Simulation summary

* Mn2Fe3Co3 intermetallic [R-3m]: PET-OMat-S (machine-learned potential) G_Hill 110.1 GPa, isotropic Young's modulus in the Voigt–Reuss–Hill (VRH) scheme 250.5 GPa, single-crystal elastic constant C11 297.8 GPa, single-crystal elastic constant C12 27.42 GPa, single-crystal elastic constant C13 -4.02 GPa, single-crystal elastic constant C33 407.2 GPa
* Cs3AlF6 (tricesium hexafluoroaluminate) [I4/m]: HSE06 formation energy from the elements -3.26 eV per atom
* Mg3Zn2S2Te3 [Imm2]: PBEsol calculated E_g (direct) 1.395 eV
* Pb2GeBr6 [R-3m]: HSE06 calculated E_g (direct) 2.885 eV
* Al2MgGeO6 [P-3m1], under biaxial strain of -0.8% in the (0001) plane: GW (G0W0 from HSE06) calculated E_gap 3.54 eV
* FePd3Ag intermetallic [Cmcm]: r2SCAN density of states within about 0.2 eV of the Fermi energy 0.480 states/eV per atom, near-E_F spin polarization -50.61 %, largest atomic spin magnetic moment 3.463 μB
* Fe2PtNi9 [P4/mmm]: MACE-MPA-0 (machine-learned potential) single-crystal elastic constant C44 128.0 GPa, ν (Hill average) 0.301, v_L (polycrystal) 5.840 km/s, polycrystalline transverse sound velocity 3.116 km/s, elastic-constant Debye temperature T_D 458.7 K
* hafnium zirconium tantalum telluride (HfZrTaTe6) [R3]: r2SCAN (remark: doubtful: it includes the strain energy of another functional's geometry) formation energy from the elements -0.79 eV per atom